formula; symmetry; case; theory; remark; result; observed
Hf2CSn MAX phase; P63/mmc; -; DFT-PBE; doubtful; density of electronic states g(E) within roughly 0.4 eV on either side of the Fermi level 0.312 states/eV per atom; -
orthorhombic Mg3SSeTe; Imm2; (100) surface plane, 10.7 Å film; DFT-HSE06; -; theoretical minimum vertical band gap 2.952 eV; -
WSeS; C2/m; -; TPSS; doubtful: it includes the strain energy of another functional's geometry; formation energy from the elements -0.66 eV per atom; -
trigonal Sn2Si3Ge5; P3m1; -; SevenNet-0 (machine-learned potential); -; "shear modulus (VRH average) 15.79 GPa; Young's modulus (Voigt–Reuss–Hill average) 43.33 GPa; C11 78.13 GPa; C12 43.20 GPa; C13 41.86 GPa; C33 99.73 GPa"; -
orthorhombic CaBi2; Cmcm; (001) surface plane, 4.5 Å film; rSCAN; -; density of electronic states g(E) within roughly 0.2 eV on either side of the Fermi level 0.791 states/eV per atom; -
hcp Ag; P63/mmc; (0001) surface, 4.7 Å film; MEAM (force field); -; surface energy γ 0.81 J/m^2; Ag (Fm-3m): mean surface energy 1.14 J/m²
Mg2CdHgTe4; Cm; (010) surface, 9.3 Å film; DFT-PBE; -; EA 3.92 eV; -
GeSSe; -; neutral S vacancy in a sheet, 36-atom cell; SCAN; doubtful; "net magnetic moment of the simulation cell (spin only) 0.500 μ_B; maximum atom-resolved spin moment 0.013 μ_B"; -
trigonal Ga12SbTe8Se3; P31m; middle pair; r2SCAN+D3(BJ); -; "theoretical largest energy gap near the Fermi level 0.252 eV; theoretical energy gap between occupied and unoccupied states 0.000 eV"; -
AuGaAl; -; thin (110)-oriented layer, about 11 Å thick, with Sn for the outermost Al; DFT-PBEsol; -; workfunction 4.37 eV; -
B31 nickel monosilicide; -; (100) surface plane, 7.8 Å film; DFT-PBE; doubtful; density of electronic states g(E) within roughly 0.2 eV on either side of the Fermi level 0.556 states/eV per atom; -
hexagonal WTaS4; P-6m2; neutral Ta_W center, 24-atom cell; PBE+D3(BJ); -; density of electronic states g(E) within roughly 0.4 eV on either side of the Fermi level 0.436 states/eV per atom; -